DFT results

Crystal & Case & Theory & Remark & BE(C 1s) relative to E_vac of the surface prior to adsorption (single-line experimental calibration) [eV] \\
\hline
bare α-quartz SiO2(0001), closed by siloxane bridges & C atom (bonded to 3 H and C; one of 2 alike) of intact adsorbed AlMe2(OiPr), coverage 0.70 per nm² & r2SCAN ΔSCF on r2SCAN+rVV10 geometries & its lab check passed, but had no case like this & 290.57 \\